When ZrAuAl in Pnma is calculated with r2SCAN, the Zr 4d contribution to N(EF) in states per eV per Zr atom is 0.90, the Au 5d contribution to N(EF) in states per eV per Au atom is 0.11 and the Al 3p contribution to N(EF) in states per eV per Al atom is 0.19.
When Mg₂PBr in R3̄m is calculated with r2SCAN with spin–orbit coupling, the spin-splitting energy ΔE (VB) is 0.00 meV, the k-linear spin-splitting coefficient of the valence band is 0.00 eV Å, the energy separation of the spin-split conduction bands is 0.00 meV and the CB spin-splitting coefficient α is 0.00 eV Å.
We ran r2SCAN with spin–orbit coupling on C₁₇H₁₉IrOS in P1̄ and found that its spin-splitting energy ΔE (VB) is 0.00 meV, its k-linear spin-splitting coefficient of the valence band is 0.00 eV Å, its energy separation of the spin-split conduction bands is 0.00 meV and its CB spin-splitting coefficient α is 0.00 eV Å.
We ran r2SCAN on Y₃ZnAl₃Si₂ in P6̄2m and found that its real part ε1 of the complex permittivity for 633 nm light is 6.6 and its optical dielectric constant (imaginary part, 633 nm) is 29.
We ran r2SCAN on In₂SnSiP₄ in Fmm2 and found that its G-modulus is 33.3 GPa, its Young's modulus is 84.3 GPa, its Poisson's ratio σ is 0.26, its theoretical density is 4.40 g cm⁻³, its bulk modulus B is 55.3 GPa and its universal anisotropy index A^U is 1.2.
We ran r2SCAN on Li2MgRh2O6 in C2/m and found that its mean atomic volume is 10.0 A^3/atom.
We ran HSE06 on FrAt₂ in C2/m and found that its calculated E_gap is 1.36 eV.
We ran r2SCAN on FeNiPt2 in I4/mmm and found that its total DOS at the Fermi energy calculated with SOC is 0.85 per eV per atom and its cohesive energy with SOC is 5.14 eV atom⁻¹.
When Zr₈C₃ON₄ in R3̄m is calculated with r2SCAN, the interband ε2 at 0.5 eV is 60, the interband ε2 at 0.75 eV is 51, the interband ε2 at 1 eV is 31, the interband ε2 at 1.25 eV is 14, the interband ε2 at 1.5 eV is 7.9 and the interband ε2 at 2 eV is 4.3.
We ran r2SCAN on EuMgGa₃ in I4̄m2 and found that its EFG Vzz (Eu) is 6.76 ×10²¹ V/m², its η of the EFG at Eu is 0.00, its size of the Eu NMR quadrupolar coupling CQ is 148 MHz, its highest zero-field quadrupole resonance frequency of the Eu nuclei is 44.3 MHz, its EFG Vzz (Mg) is -1.41 ×10²¹ V/m² and its η of the EFG at Mg is 0.00.
When Cs₂TeAt₆ in Fm3̄m is calculated with r2SCAN+rVV10, the Bader partial charge averaged over Cs sites is 0.82 e, the Bader partial charge averaged over Te sites is 0.60 e and the Bader partial charge averaged over At sites is -0.38 e.
We ran r2SCAN on YAg₂SnSe₄ in P2/m and found that its unscreened Drude plasma frequency ħω_p is 3.16 eV, its minimum unscreened ħω_p over polarizations is 2.58 eV, its lowest volume plasmon energy Ep is 14.78 eV, its onset of interband transitions is 0.68 eV, its percentage of solar radiation absorbed by an opaque slab is 67 % and its luminous transmittance T_lum for a 10 nm thin film is 56 %.
We ran r2SCAN+rVV10 on C6H5ClN2O in P21/c and found that its n-type DOS effective mass is 10 m₀, its effective density of states in the conduction band at 300 K is 8.5e+20 cm⁻³, its energy distance from the lowest conduction band to the next is 0.00 eV, its effective mass (holes) is 4.9 m₀, its density-of-states mass md* for holes is 5.1 m₀ and its effective valence band density of states (300 K) is 2.9e+20 cm⁻³.
When Ba₂Ag₂TeSeF₂ in P4mm is calculated with HSE06, the calculated E_gap is 2.23 eV.
When Zr₃ZnAl₃Ge₂ in P6̄2m is calculated with r2SCAN, the mean atomic volume is 17.3 A^3/atom.
When Cu₂NiS₃ in Cc is calculated with r2SCAN, the elastic constant C46 is -9.9 GPa.